Calculations on Ir3Ge7 (Im-3m) with r2SCAN yield a volumetric expansion from zero-point vibrations relative to the static lattice of 0.37 % of volume, a volume V at T = 300 K of 16.64 Å³/atom, a theoretical density at a temperature of 300 K of 10.83 g/cm³, a bulk modulus without zero-point or thermal effects of 161 GPa, a bulk modulus of elasticity at 0 K of 159 GPa and a bulk modulus of elasticity at 300 K of 154 GPa.

With r2SCAN+rVV10, we obtain for B1 Ba2 Cl17 Zr6 (I4/m) (T = 600 K) a frequency ω at which the normalized cumulative κ_L of 100 nm grains reaches 50% of 30 1/cm and a frequency ω at which the normalized cumulative κ_L of 100 nm grains reaches 90% of 211 1/cm.

Calculations on C1 Nb1 V2 (Cmcm) with r2SCAN yield a free-carrier plasma frequency of 4.0 eV, an rms electron speed at E_F of 0.42 ×10⁶ m/s, a total DOS at the Fermi level (both spins) of 0.42 per eV per atom, an Eliashberg coupling constant λ of 0.24, a transport electron-phonon coupling constant of 0.26 and a λ_tr-weighted median phonon energy of 32 meV.

With r2SCAN, we obtain for C1 F2 Sc1 Y1 (P3m1) a largest longitudinal piezoelectric stress constant of 0.96 C/m², a piezoelectric coefficient d_33 maximized over crystal orientation of 6.4 pC/N, a largest shear piezoelectric strain coefficient of 12.8 pC/N, an absolute value of the hydrostatic piezoelectric charge coefficient of 2.8 pC/N, a maximum longitudinal g coefficient of 21.3 mV m/N and a maximum thickness-mode electromechanical coupling coefficient k_t² of 1.2 %.